formula  system  functional  remark  Nb 3d5/2 binding energy (referenced to the Fermi level, calibrated to one measured line) [eV]
clean NiAl(110)  Nb atom (bonded to 5 Cl, and to Ni of the surface) of intact adsorbed NbCl5, coverage 1.08 per nm²  r2SCAN ΔSCF on r2SCAN+rVV10 geometries  its lab check passed, but had no case like this; its calibration, in a metal, may not carry over; about the mean of a spin-split line; less sure for a transition metal in a compound  204.00